Calculations on triclinic AgSnF₆ (P1̄) ((001) plane strained biaxially by +3%) with DFT (LDA) yield a strain normal to the (001) plane of -2.855 %.
Calculations on tetragonal CoIn₃ (P4₂/mnm) ((001) plane strained biaxially by -0.75%) with DFT-PBEsol yield a strain normal to the (001) plane of 0.742 %.
With DFT (LDA), we obtain for tetragonal HfZrO₄ (P4̄m2) ((001) plane strained biaxially by -0.75%) a strain normal to the (001) plane of 0.323 %.
Calculations on tetragonal BaPbHf₂O₆ (P4/mmm) ((001) plane strained biaxially by +1.6%) with DFT-PBEsol yield a strain normal to the (001) plane of -0.771 %.
Calculations on tetragonal Cu₂ZnGeSe₄ (I4̄) ((001) plane strained biaxially by -2.25%) with DFT-PBEsol yield a strain normal to the (001) plane of 2.781 %.
Calculations on BaPbZr2O6 (I4mm) (-0.8% biaxial strain in the (001) plane) with DFT-PBEsol yield a strain normal to the (001) plane of 0.703 %.
With DFT-PBE, we obtain for KNaH2S2 (Pm) (-0.5% biaxial strain in the (001) plane) a strain normal to the (001) plane of 0.247 %.
Calculations on CuAl2-type Zr₂Rh ((001) plane strained biaxially by -2.25%) with DFT-r2SCAN yield a strain normal to the (001) plane of 2.461 %.
With DFT-r2SCAN, we obtain for tetragonal CrO (P4₂/mmc) ((001) plane strained biaxially by +1.6%) a strain normal to the (001) plane of -1.163 %.
Calculations on tetragonal WPt₃ (I4/mmm) ((001) plane strained biaxially by -1.5%) with DFT-PBE yield a strain normal to the (001) plane of 1.764 %.
With DFT-PBEsol, we obtain for Cu2O (Pn-3m) (+1.2% biaxial strain in the (001) plane) (remark: doubtful) a strain normal to the (001) plane of -2.195 %.
Calculations on tetragonal BaSr₂Ti₃O₉ (P4/mmm) ((001) plane strained biaxially by +0.8%) with DFT-r2SCAN yield a strain normal to the (001) plane of -0.501 %.